Calculated properties

crystal & method & remark & ε∞ & static dielectric constant κ \\
\hline
amorphous Al0.46La0.36Hf0.18O1.59 & r2SCAN+rVV10 & a learned potential made the glass & 3.60 & 16.3 \\
amorphous Ta0.5Ti0.22Ge0.2Nb0.08O2.29 & r2SCAN+rVV10 & a learned potential made the glass & 4.09 & 16.2 \\
amorphous Hf0.77Si0.15Zr0.08OxNy (N/(N+O) = 0.22) & r2SCAN+rVV10 & a learned potential made the glass & 4.62 & 19.1 \\
amorphous Hf0.51La0.37Zr0.12OxNy (N/(N+O) = 0.46) & r2SCAN+rVV10 & a learned potential made the glass & 5.67 & 26.4 \\
amorphous Sn0.65In0.26Al0.09O1.825 & r2SCAN+rVV10 & a learned potential made the glass & 4.24 & 14.8 \\
amorphous Al0.75La0.18Hf0.07O1.535 & r2SCAN+rVV10 & a learned potential made the glass & 3.22 & 13.5 \\
amorphous B0.34Y0.3Si0.19Al0.17OxNy (N/(N+O) = 0.05) & r2SCAN+rVV10 & a learned potential made the glass & 3.00 & 9.40 \\
amorphous Si0.61Y0.39OxNy (N/(N+O) = 0.31) & r2SCAN+rVV10 & a learned potential made the glass & 3.48 & 11.2 \\
amorphous Al0.5Si0.5OxNy (N/(N+O) = 0.5) & r2SCAN+rVV10 & a learned potential made the glass & 3.38 & 8.67 \\
amorphous Zn73Hf20Ga7 oxide & r2SCAN+rVV10 & a learned potential made the glass & 3.96 & 14.9 \\
amorphous Zr0.81Ta0.19O2.095 & r2SCAN+rVV10 & a learned potential made the glass & 4.79 & 24.2 \\
amorphous Si0.84Al0.16O1.92 & r2SCAN+rVV10 & a learned potential made the glass & 2.22 & 4.37 \\
amorphous La0.77Lu0.23O1.5 & r2SCAN+rVV10 & a learned potential made the glass & 4.23 & 23.9 \\
amorphous Hf0.41Si0.32Al0.27O1.865 & r2SCAN+rVV10 & a learned potential made the glass & 3.12 & 9.55 \\
amorphous In64Zn23W13 oxide & r2SCAN+rVV10 & a learned potential made the glass & 4.45 & 17.1 \\
amorphous La0.5Nb0.19Hf0.17Bi0.14O1.775 & r2SCAN+rVV10 & a learned potential made the glass & 4.41 & 24.8 \\
amorphous O0.7143P0.2857 & r2SCAN+rVV10 & a learned potential made the glass & 2.35 & 4.67 \\
amorphous Al0.69Ba0.17Hf0.14O1.485 & r2SCAN+rVV10 & a learned potential made the glass & 2.98 & 10.3 \\
amorphous Si0.91B0.09OxNy (N/(N+O) = 0.9) & r2SCAN+rVV10 & a learned potential made the glass & 3.94 & 8.14 \\
amorphous Si0.41Al0.38Ca0.21OxNy (N/(N+O) = 0.5) & r2SCAN+rVV10 & a learned potential made the glass & 3.48 & 9.73 \\
amorphous Al0.82Si0.18OxNy (N/(N+O) = 0.5) & r2SCAN+rVV10 & a learned potential made the glass & 3.51 & 10.1 \\
amorphous Si66Al26Ba8 oxynitride with 34% N & r2SCAN+rVV10 & a learned potential made the glass & 2.94 & 7.33 \\
amorphous Hf0.66Ba0.18Al0.16O1.74 & r2SCAN+rVV10 & a learned potential made the glass & 3.84 & 17.0 \\
amorphous Si69H20N11 at 2.355 g/cm³ & r2SCAN+rVV10 & a learned potential made the glass & 12.7 & 15.6 \\
amorphous La33Ta29Ti20Ge18 oxide & r2SCAN+rVV10 & a learned potential made the glass & 4.17 & 20.4 \\
amorphous Ge29Sb18Se53 & r2SCAN+rVV10 & a learned potential made the glass & 10.6 & 21.6 \\
amorphous Zn0.79Ge0.21O1.21 & r2SCAN+rVV10 & a learned potential made the glass & 3.84 & 11.6 \\
amorphous Hf0.56Ta0.44O2.22 & r2SCAN+rVV10 & a learned potential made the glass & 4.29 & 18.2 \\
amorphous Si0.69Mg0.31O1.69 & r2SCAN+rVV10 & a learned potential made the glass & 2.33 & 5.67 \\
amorphous Al72Hf12Zr9Y7 oxide & r2SCAN+rVV10 & a learned potential made the glass & 3.34 & 11.9 \\
amorphous Si75La11Ba8K6 oxide & r2SCAN+rVV10 & a learned potential made the glass & 2.52 & 7.72 \\
amorphous Ta0.27Te0.73O2.135 & r2SCAN+rVV10 & a learned potential made the glass & 4.51 & 26.9 \\